DFT results

formula	symmetry	system	functional	remark	result
Cd2OSe(100) surface	Pnma	12.0 Å thick layer	DFT (PBEsol)	-	electron affinity 4.95 eV
RhPd3Te6	R3	-	DFT (PBEsol)	-	density of states N(E) averaged over approximately EF ± 0.4 eV 0.547 states/eV per atom
Zr3S	I-4	(110) surface, 15.2 Å film	mBEEF	-	density of states N(E) averaged over approximately EF ± 0.2 eV 0.839 states/eV per atom
CdZn2Se3	Cc	I substituting for Se (site 3 of 3), 1 in 18	DFT (PBEsol)	-	calculated largest energy gap near the Fermi level 0.854 eV; calculated ε(lowest unoccupied) − ε(highest occupied) 0.000 eV
BaCaTa2O6	P4/mmm	neutral interstitial F (F_i), calculated in a cell of 30 atoms	DFT (PBEsol)	-	density of states N(E) averaged over approximately EF ± 0.4 eV 0.222 states/eV per atom
TaCu	P4/nmm	-	r2SCAN meta-GGA	-	volume 14.8 A^3/atom
N2S3Cl2	-	sheet	DFT (PBEsol)	doubtful	electron affinity 4.57 eV
In5Al3Sb8	Cm	neutral Sb vacancy (site 6 of 8), 48-atom cell	HSE06 hybrid DFT	-	calculated ε(lowest unoccupied) − ε(highest occupied) 0.000 eV